Formula	Case	Theory	Remark	Result
rearranged form of bare monoclinic HfO2(001), then modified (O replaced by S: 11.4 per nm²)	recoil ejection of Hf from the surface, kick along the outward normal to the Hf atom, which has 2 Hf-O and 5 Hf-S bonds to the surface and lies 1.36 Å below the highest atom, 1.06 nm² cell at 0 K	r2SCAN molecular dynamics	not checked against measurements; it probably has to squeeze past another atom	threshold kick energy for the Hf to escape as HfS2 20.6 eV
bare Si(111), with adatoms and rest atoms (2×2)	recoil ejection of Si from the surface, outward kick perpendicular to the surface on the top-layer Si that is the highest atom, 4 Si-Si surface bonds, 1.54 nm² supercell at 0 K	r2SCAN molecular dynamics	this method missed its lab check on differences between elements' cohesive energies	threshold recoil energy 6.72 eV; threshold recoil energy as a multiple of the removal energy without relaxation 1.12
rearranged form of amorphous Al2O3 with F, then modified (O replaced by 2 F: 1.8 per nm²)	recoil ejection of AlF from the surface, kick along the outward normal to the group AlF as a whole, which has 1 Al-O and 3 Al-F bonds to the surface and whose Al lies 1.46 Å below the highest atom, 1.11 nm² cell at 0 K	r2SCAN molecular dynamics	not checked against measurements; a learned potential made the glass; the threshold for a recoil of one of its atoms alone could be quite different	threshold kick energy for the Al to escape as AlF2 12.5 eV
rearranged form of α-cristobalite SiO2(101) with NH2	recoil ejection of Si(NH2) from the surface, COM kick to Si(NH2) along the outward normal, 3 Si-O bonds to slab, group's Si at depth 2.35 Å from topmost atom, A_cell = 1.63 nm², T = 0 K	r2SCAN molecular dynamics	not checked against measurements; a weaker kick already tears the group apart; the threshold for a recoil of one of its atoms alone could be quite different	threshold recoil energy 25.1 eV; threshold recoil energy as a multiple of the removal energy without relaxation 1.59
NH2- and NH-bearing amorphous Si3N4 in reconstructed form, with HF added at 0.9 per nm²	recoil ejection of SiF from the surface, COM kick to SiF along the outward normal, 3 Si-N bonds to slab, group's Si at depth 2.60 Å from topmost atom, A_cell = 1.16 nm², T = 0 K	r2SCAN molecular dynamics	not checked against measurements; a weaker kick sends it skimming sideways, and might free it in the end; a learned potential made the glass; the threshold for a recoil of one of its atoms alone could be quite different	threshold recoil energy (at which the Si leaves as fragment of 1 Si, 1 F, 2 N and 2 H) 16.7 eV
initially bare TiN(100), then modified (N replaced by O: 2.8 per nm²)	recoil ejection of Ti from the surface, kick along the outward normal to the Ti atom, which has 3 Ti-N and 2 Ti-O bonds to the surface and lies 0.22 Å below the highest atom, 0.71 nm² cell at 0 K	r2SCAN molecular dynamics	not checked against measurements; the free atom's calculated spin isn't the real one's	threshold recoil energy 8.01 eV; threshold recoil energy as a multiple of the removal energy without relaxation 0.98
initially bare W(110), then modified (added H: 10.6 per nm²)	recoil ejection of H from the surface, kick along the outward normal to the H atom, which has 3 H-W bonds to the surface and is outermost, 0.85 nm² cell at 0 K	r2SCAN molecular dynamics	this method missed its lab check on differences between elements' cohesive energies	threshold recoil energy 3.36 eV; threshold recoil energy as a multiple of the removal energy without relaxation 1.04
2D MoS2 (one layer) with added F at 5.7 nm⁻²	recoil ejection of MoF6S2 from the surface, COM kick to MoF6S2 along the outward normal, 1 Mo-S bond to slab, group's Mo at depth 2.59 Å from topmost atom, A_cell = 1.40 nm², T = 0 K	r2SCAN molecular dynamics	not checked against measurements; the threshold for a recoil of one of its atoms alone could be quite different	threshold recoil energy 0.548 eV; threshold recoil energy as a multiple of the removal energy without relaxation 0.68
reconstructed amorphous InGaZnO4 with OH, then OH replaced by F at 3.4 per nm²	recoil ejection of InF from the surface, InF kicked collectively along the outward normal, 4 In–O + 1 In–F bonds to the surface, In depth 1.99 Å below the top atom, cell area 1.16 nm², 0 K	r2SCAN molecular dynamics	not checked against measurements; may be off, as the trajectory didn't conserve energy well; it passes close to another atom; a weaker kick sends it skimming sideways, and might free it in the end; a learned potential made the glass; the threshold for a recoil of one of its atoms alone could be quite different	threshold kick energy for the In to escape as InF2(OH) 8.75 eV
initially bare Ru(0001), then modified (added O: 11.9 per nm²)	recoil ejection of O from the surface, kick along the outward normal to the O atom, which has 3 O-Ru bonds to the surface and is outermost, 0.76 nm² cell at 0 K	r2SCAN molecular dynamics	this method missed its lab check on differences between elements' cohesive energies	threshold recoil energy 5.25 eV; threshold recoil energy as a multiple of the removal energy without relaxation 1.04
Cl-modified Al(111) (14.5 Cl nm⁻² added to the bare surface)	recoil ejection of Al2Cl6 from the surface, COM kick to Al2Cl6 along the outward normal, 1 Al-Cl bond to slab, group's Al at depth 1.21 Å from topmost atom, A_cell = 0.83 nm², T = 0 K	r2SCAN molecular dynamics	this method missed its lab check on differences between elements' cohesive energies; may be off, as the trajectory didn't conserve energy well; the fragment may still share charge with the slab where its flight was stopped; the threshold for a recoil of one of its atoms alone could be quite different	threshold kick energy for the Al to escape as Al2Cl7 4.53 eV
chlorine-modified germanium (100) (starting surface: clean, p(2×2) asymmetric dimers, amount added: 1.6 atoms/nm²)	recoil ejection of Cl from the surface, outermost Cl coordinated to 1 Ge of the surface, kicked straight out along the normal, lateral cell area 1.28 nm², 0 K	r2SCAN molecular dynamics	this method missed its lab check on differences between elements' cohesive energies	threshold recoil energy 3.92 eV; threshold recoil energy as a multiple of the removal energy without relaxation 1.08